DFT results

Hf0.25Zr0.75O2 in the tetragonal P42/nmc phase with 3.12% germanium substitution on the cation sublattice, stress-free, one quasi-random Zr24Hf7GeO64 cell
functional: HSE06
remark: not checked against measurements
direction-averaged optical permittivity: 4.65

monoclinic (P21/c) HfO2 with Al on 12.5% of the cation sites and compensating vacancies on 3.12% of the O sites, with the dopants filling adjacent cation planes in turn, normal to the polar phase's a axis, stress-free, Hf28Al4O62 cell
functional: r²SCAN+rVV10
remark: not checked against measurements
direction-averaged optical permittivity: 4.39

Y,F-codoped t-ZrO2 (P42/nmc) with 12.5% Y on the cation sublattice and 6.25% F on the anion sublattice, stress-free, one quasi-random Zr28Y4O60F4 cell
functional: r²SCAN+rVV10
remark: not checked against measurements; the tetragonal cell is distorted, and is tetragonal only on average
direction-averaged optical permittivity: 4.83

monoclinic P21/c phase of ZrO2 with 12.5% substitutional Mo on the cation sublattice, compensated by vacancies on 6.25% of the same sublattice, stress-free, one quasi-random Zr26Mo4O64 cell
functional: HSE06
remark: not checked against measurements
direction-averaged optical permittivity: 4.56

monoclinic ZrO2 of space group P21/c doped with Y (12.5% of cation sites) and Ti (6.25% of cation sites), compensated by vacancies on 3.12% of O sites, stress-free, one quasi-random Zr26Y4Ti2O62 cell
functional: LDA
remark: not checked against measurements
direction-averaged optical permittivity: 5.19

(Sc, V)-codoped t-ZrO2 (P42/nmc) with dopants on 9.38% and 9.38% of cation sites, respectively, stress-free, one quasi-random Zr26Sc3V3O64 cell
functional: r²SCAN+rVV10
remark: not checked against measurements; the cell is held, and may deform if free
direction-averaged optical permittivity: 5.21

nitrogen-doped t-ZrO2 (P42/nmc), anion-site dopant fraction 3.12%, compensating oxygen-vacancy fraction 1.56% of O sites, clamped to the polar phase's (111) plane at +2% biaxial strain, in its own lowest orientation, Zr32O61N2 cell
functional: PBEsol
remark: not checked against measurements; the tetragonal cell is distorted, and is tetragonal only on average
direction-averaged optical permittivity: 5.60

monoclinic (P21/c) ZrO2 with Sr on 3.12% of the cation sites and W on 3.12% of the cation sites, stress-free, one quasi-random Zr30SrWO64 cell
functional: r²SCAN
remark: not checked against measurements
direction-averaged optical permittivity: 4.89

Mg-doped, O-deficient tetragonal ZrO2 (P42/nmc) with Mg on 3.12% of cation sites and compensating vacancies on 1.56% of O sites, clamped to the polar phase's (111) plane at +2% biaxial strain, in its own lowest orientation, one quasi-random Zr31MgO63 cell
functional: PBEsol
remark: not checked against measurements; the tetragonal cell is distorted, and is tetragonal only on average
direction-averaged optical permittivity: 5.43

Al-doped, O-deficient tetragonal HfO2 (P42/nmc) with Al on 6.25% of cation sites and compensating vacancies on 1.56% of O sites, stress-free, one quasi-random Hf30Al2O63 cell
functional: HSE06
remark: not checked against measurements; the tetragonal cell is distorted, and is tetragonal only on average
direction-averaged optical permittivity: 4.33

vacancy-compensated Pr-doped Pca2₁ HfO2, Pr on 6.25% of cation sites and vacancies on 1.56% of O sites, stress-free, one quasi-random Hf30Pr2O63 cell
functional: r²SCAN
remark: not checked against measurements
direction-averaged optical permittivity: 4.68

HfO2 in the tetragonal P42/nmc phase with 12.5% cerium substitution on the cation sublattice, clamped to the polar phase's (001) plane at +2% biaxial strain, in its own lowest orientation, one quasi-random Hf28Ce4O64 cell
functional: r²SCAN
remark: not checked against measurements; the tetragonal cell is distorted, and is tetragonal only on average
direction-averaged optical permittivity: 4.77

(Ga, Ta)-codoped t-Hf0.5Zr0.5O2 (P42/nmc) with dopants on 3.12% and 3.12% of cation sites, respectively, stress-free, one quasi-random Hf15Zr15GaTaO64 cell
functional: r²SCAN
remark: not checked against measurements
direction-averaged optical permittivity: 4.90

ZrO2 in the tetragonal P42/nmc phase with 6.25% titanium substitution on the cation sublattice, clamped to the polar phase's (001) plane at -3% biaxial strain, in its own lowest orientation, one quasi-random Zr30Ti2O64 cell
functional: r²SCAN
remark: not checked against measurements
direction-averaged optical permittivity: 5.10

Sc- and Ta-codoped o-ZrO2 (Pca2₁), Sc at 12.5% and Ta at 12.5% of the cation sublattice, stress-free, one quasi-random Zr24Sc4Ta4O64 cell
functional: HSE06
remark: not checked against measurements
direction-averaged optical permittivity: 4.71

Y-doped, O-deficient tetragonal HfO2 (P42/nmc) with Y on 12.5% of cation sites and compensating vacancies on 3.12% of O sites, clamped to the polar phase's (001) plane at 0% biaxial strain, in its own lowest orientation, one quasi-random Hf28Y4O62 cell
functional: PBEsol
remark: not checked against measurements; the tetragonal cell is distorted, and is tetragonal only on average
direction-averaged optical permittivity: 4.96

La-doped, O-deficient tetragonal ZrO2 (P42/nmc) with La on 6.25% of cation sites and compensating vacancies on 1.56% of O sites, clamped to the polar phase's (001) plane at -2% biaxial strain, in its own lowest orientation, one quasi-random Zr30La2O63 cell
functional: LDA
remark: not checked against measurements
direction-averaged optical permittivity: 5.53

monoclinic HfO2 (space group P21/c) with 6.25% Ce on the cation sublattice, the dopants stacked plane by plane in adjacent cation planes perpendicular to the c axis of the polar phase, stress-free, Hf30Ce2O64 cell
functional: PBEsol
remark: not checked against measurements
direction-averaged optical permittivity: 5.11

monoclinic (P21/c) ZrO2 with In on 6.25% of the cation sites and Nb on 6.25% of the cation sites, stress-free, one quasi-random Zr28In2Nb2O64 cell
functional: r²SCAN
remark: not checked against measurements
direction-averaged optical permittivity: 4.92

Gd- and Nb-codoped o-HfO2 (Pca2₁), Gd at 12.5% and Nb at 12.5% of the cation sublattice, stress-free, one quasi-random Hf24Gd4Nb4O64 cell
functional: PBEsol
remark: not checked against measurements
direction-averaged optical permittivity: 5.35

polar orthorhombic (Pca21) ZrO2 with La on 6.25% of the cation sites, Ti on 3.12% of the cation sites and compensating vacancies on 1.56% of the O sites, stress-free, one quasi-random Zr29La2TiO63 cell
functional: HSE06
remark: not checked against measurements
direction-averaged optical permittivity: 4.66

P42/nmc tetragonal modification of Hf0.5Zr0.5O2, clamped to the polar phase's (111) plane at -3% biaxial strain, in its own lowest orientation, one quasi-random Hf16Zr16O64 cell
functional: r²SCAN+rVV10
remark: not checked against measurements; the tetragonal cell is distorted, and is tetragonal only on average
direction-averaged optical permittivity: 4.70

tetragonal (P42/nmc) Hf0.5Zr0.5O2 with Se on 3.12% of the anion sites, stress-free, one quasi-random Hf16Zr16O62Se2 cell
functional: HSE06
remark: not checked against measurements; the tetragonal cell is distorted, and is tetragonal only on average
direction-averaged optical permittivity: 4.72

tetragonal (P42/nmc) ZrO2 with Sc on 6.25% of the cation sites and compensating vacancies on 1.56% of the O sites, clamped to the polar phase's (111) plane at 0% biaxial strain, in its own lowest orientation, one quasi-random Zr30Sc2O63 cell
functional: LDA
remark: not checked against measurements
direction-averaged optical permittivity: 5.54

polar Pca2₁ phase of Hf0.5Zr0.5O2 with 9.38 cat.% Ti, stress-free, one quasi-random Zr15Hf14Ti3O64 cell
functional: HSE06
remark: not checked against measurements
direction-averaged optical permittivity: 4.65

monoclinic (P21/c) HfO2 with Ga on 12.5% of the cation sites and Nb on 12.5% of the cation sites, stress-free, one quasi-random Hf24Ga4Nb4O64 cell
functional: r²SCAN+rVV10
remark: not checked against measurements
direction-averaged optical permittivity: 4.77

monoclinic Hf0.5Zr0.5O2 of space group P21/c doped with Al (6.25% of cation sites) and Y (6.25% of cation sites), compensated by vacancies on 3.12% of O sites, stress-free, one quasi-random Hf14Zr14Al2Y2O62 cell
functional: PBEsol
remark: not checked against measurements
direction-averaged optical permittivity: 4.91

Y-doped, O-deficient tetragonal HfO2 (P42/nmc) with Y on 6.25% of cation sites and compensating vacancies on 1.56% of O sites, clamped to the polar phase's (001) plane at +1% biaxial strain, in its own lowest orientation, one quasi-random Hf30Y2O63 cell
functional: r²SCAN
remark: not checked against measurements; the tetragonal cell is distorted, and is tetragonal only on average
direction-averaged optical permittivity: 4.54

tetragonal P42/nmc phase of ZrO2 with La (6.25% of cation sites) and Al (6.25% of cation sites), charge-balanced by vacancies on 3.12% of the O sublattice, stress-free, one quasi-random Zr28La2Al2O62 cell
functional: r²SCAN+rVV10
remark: not checked against measurements; the tetragonal cell is distorted, and is tetragonal only on average
direction-averaged optical permittivity: 4.93

(La, Ta)-codoped t-HfO2 (P42/nmc) with dopants on 6.25% and 6.25% of cation sites, respectively, clamped to the polar phase's (001) plane at 0% biaxial strain, in its own lowest orientation, one quasi-random Hf28La2Ta2O64 cell
functional: r²SCAN
remark: not checked against measurements; the tetragonal cell is distorted, and is tetragonal only on average
direction-averaged optical permittivity: 4.71

tetragonal (P42/nmc) ZrO2 with Lu on 6.25% of the cation sites and compensating vacancies on 1.56% of the O sites, stress-free, one quasi-random Zr30Lu2O63 cell
functional: LDA
remark: not checked against measurements
direction-averaged optical permittivity: 5.52

tetragonal P42/nmc phase of Hf0.5Zr0.5O2 with Y (12.5% of cation sites) and Ti (6.25% of cation sites), charge-balanced by vacancies on 3.12% of the O sublattice, stress-free, one quasi-random Hf13Zr13Y4Ti2O62 cell
functional: LDA
remark: not checked against measurements
direction-averaged optical permittivity: 5.28